Formula & Space group & Case & Functional & Result \\
\hline
CoNiB2 & Amm2 & neutral Ni vacancy, 24-atom cell & GGA-PBEsol & average nearest-neighbor outward relaxation at the defect site -0.042 Å; greatest distance moved by any host atom 0.112 Å \\
lanthanum ruthenium phosphide LaRu$_2$P$_2$ & #139 & neutral Vac$_\text{P}$, 25 atoms per supercell & GGA-PBE & average nearest-neighbor outward relaxation at the defect site 0.052 Å; greatest distance moved by any host atom 0.076 Å \\
Zn4Te3S & P-43m & neutral Zn vacancy, 32-atom cell & GGA-PBEsol & average nearest-neighbor outward relaxation at the defect site -0.149 Å; greatest distance moved by any host atom 0.225 Å \\
In$_3$P$_2$Sb & #156 & neutral Vac$_\text{Sb}$, 24 atoms per supercell & GGA-PBEsol & average nearest-neighbor outward relaxation at the defect site -0.247 Å; greatest distance moved by any host atom 0.487 Å \\
tantalum tungsten nitride TaWN$_2$ & #156 & neutral Vac$_\text{N}$ (next to 3 Ta and 1 W), +0.8% biaxial strain in the (0001) plane, 32-atom supercell & GGA-PBE & average nearest-neighbor outward relaxation at the defect site 0.184 Å; greatest distance moved by any host atom 0.837 Å \\
Hf4S2Se3Te3 & P3m1 & neutral Hf vacancy (site 4 of 4), 36-atom cell & PBE+D3(BJ) & average nearest-neighbor outward relaxation at the defect site 0.069 Å; greatest distance moved by any host atom 0.858 Å \\
SnSi7C8 & Pm & neutral Si vacancy (site 4 of 7), 32-atom cell & r²SCAN & average nearest-neighbor outward relaxation at the defect site 0.254 Å; greatest distance moved by any host atom 0.374 Å \\
Si$_5$C$_3$ & #1 & neutral Vac$_\text{Si}$ (next to 4 C), 32 atoms per supercell & r²SCAN & average nearest-neighbor outward relaxation at the defect site 0.419 Å; greatest distance moved by any host atom 0.883 Å \\
ordered Ge$_{0.125}$Si$_{0.875}$ & #6 & neutral Vac$_\text{Si}$ (site 5 of 7), 32 atoms per supercell & GGA-PBEsol & average nearest-neighbor outward relaxation at the defect site -0.385 Å; greatest distance moved by any host atom 0.625 Å \\
Al2PAs & R3m & neutral Al vacancy (next to 1 As and 3 P), under -1% of biaxial strain in the (0001) plane ({111} on the underlying cubic axes), 28-atom cell & GGA-PBEsol & average nearest-neighbor outward relaxation at the defect site -0.175 Å; greatest distance moved by any host atom 0.347 Å \\
hafnium tantalum niobium carbide Hf$_2$Ta$_3$NbC$_6$ & #6 & neutral Hf$_\text{Ta}$ (site 3 of 3), 24 atoms per supercell & r²SCAN & average nearest-neighbor outward relaxation at the defect site 0.032 Å; greatest distance moved by any host atom 0.034 Å \\
Nb$_3$CN$_2$ & #187 & neutral Vac$_\text{C}$, 24 atoms per supercell & r²SCAN & average nearest-neighbor outward relaxation at the defect site 0.035 Å; greatest distance moved by any host atom 0.035 Å \\
ordered Mg$_{0.5}$Zn$_{0.5}$Se & #156 & neutral Vac$_\text{Mg}$ (site 3 of 3), 36 atoms per supercell & GGA-PBE & average nearest-neighbor outward relaxation at the defect site -0.101 Å; greatest distance moved by any host atom 0.143 Å \\
barium strontium titanium oxide BaSrTi$_2$O$_6$ & #6 & neutral Vac$_\text{O}$ (site 1 of 4), 30 atoms per supercell & GGA-PBEsol & average nearest-neighbor outward relaxation at the defect site 0.138 Å; greatest distance moved by any host atom 0.179 Å \\
WMoZrHf$_3$N$_6$ & #146 & neutral Vac$_\text{Hf}$ (site 2 of 3), 48 atoms per supercell & r²SCAN & average nearest-neighbor outward relaxation at the defect site 0.128 Å \\
ordered Ga$_{0.5}$Al$_{0.5}$Sb & #6 & neutral Vac$_\text{Ga}$ (site 2 of 3), 24 atoms per supercell & r²SCAN & average nearest-neighbor outward relaxation at the defect site -0.180 Å; greatest distance moved by any host atom 0.246 Å \\
ordered Sn$_{0.5}$Si$_{0.5}$O$_2$ & #65 & neutral Vac$_\text{O}$ (4-fold site), 24-atom simulation cell, +1.5% equibiaxial strain parallel to (010), a {110} plane of the underlying tetragonal lattice & GGA-PBEsol & average nearest-neighbor outward relaxation at the defect site -0.212 Å; greatest distance moved by any host atom 0.775 Å \\
ordered Ge$_{2.5}$Si$_{0.5}$N$_4$ & #82 & neutral Vac$_\text{N}$ (next to 3 Ge), 28 atoms per supercell & GGA-PBE & average nearest-neighbor outward relaxation at the defect site -0.104 Å; greatest distance moved by any host atom 0.189 Å \\
GaIn$_3$SbP$_3$ & #160 & neutral Sb$_\text{Ga}$, 32 atoms per supercell & r²SCAN & average nearest-neighbor outward relaxation at the defect site 0.224 Å; greatest distance moved by any host atom 0.357 Å \\
ordered Ge$_{1.5}$Si$_{1.5}$C & #156 & neutral Vac$_\text{C}$ (next to 3 Ge and 1 Si), 32 atoms per supercell & r²SCAN & average nearest-neighbor outward relaxation at the defect site -0.176 Å; greatest distance moved by any host atom 0.701 Å \\
ordered AlP$_{0.2}$As$_{0.8}$ & #160 & neutral Vac$_\text{Al}$ (site 5 of 5), 30 atoms per supercell & GGA-PBE & average nearest-neighbor outward relaxation at the defect site -0.144 Å; greatest distance moved by any host atom 0.203 Å \\
Au2S & Pn-3m & neutral Au-on-S antisite, 24-atom cell & GGA-PBE & average nearest-neighbor outward relaxation at the defect site 0.252 Å; greatest distance moved by any host atom 0.252 Å \\
GeSi$_2$N$_4$ & #11 & neutral Vac$_\text{Si}$ (site 1 of 2), 28 atoms per supercell & GGA-PBEsol & average nearest-neighbor outward relaxation at the defect site 0.093 Å; greatest distance moved by any host atom 0.149 Å \\
AlIn$_4$PAs$_4$ & #8 & neutral Vac$_\text{In}$ (site 1 of 4), 30 atoms per supercell & r²SCAN & average nearest-neighbor outward relaxation at the defect site -0.276 Å; greatest distance moved by any host atom 0.382 Å \\
Te11Se & P1 & neutral Te vacancy (site 4 of 6), 36-atom cell & GGA-PBEsol & average nearest-neighbor outward relaxation at the defect site -0.064 Å; greatest distance moved by any host atom 0.200 Å \\
aluminum sulfide Al$_2$S$_3$ & #167 & neutral Vac$_\text{Al}$, 30 atoms per supercell & GGA-PBEsol & average nearest-neighbor outward relaxation at the defect site 0.007 Å; greatest distance moved by any host atom 0.164 Å \\
Cu2NI & I-4m2 & neutral N vacancy, 36-atom cell & DFT-LDA & average nearest-neighbor outward relaxation at the defect site -0.116 Å; greatest distance moved by any host atom 0.123 Å \\
Sn2GeSiO8 & I-4 & neutral Si-on-Sn antisite (8-fold site), 24-atom cell & GGA-PBE & average nearest-neighbor outward relaxation at the defect site -0.063 Å; greatest distance moved by any host atom 0.411 Å \\
Mg4SnSiO8 & F-43m & neutral Sn-on-Mg antisite, 28-atom cell & GGA-PBE & average nearest-neighbor outward relaxation at the defect site 0.159 Å; greatest distance moved by any host atom 0.419 Å \\
indium gallium aluminum antimonide In$_5$Ga$_2$AlSb$_8$ & #38 & neutral In$_\text{Sb}$ (next to 2 Ga and 2 In), 32 atoms per supercell & r²SCAN & average nearest-neighbor outward relaxation at the defect site -0.027 Å; greatest distance moved by any host atom 0.119 Å \\
L12 PbPt$_3$ & - & neutral Vac$_\text{Pt}$, 32 atoms per supercell & GGA-PBEsol & average nearest-neighbor outward relaxation at the defect site -0.041 Å; greatest distance moved by any host atom 0.157 Å \\
PbMgSeTe & #160 & neutral Se$_\text{Pb}$, 28 atoms per supercell & GGA-PBE & average nearest-neighbor outward relaxation at the defect site 0.078 Å; greatest distance moved by any host atom 0.232 Å \\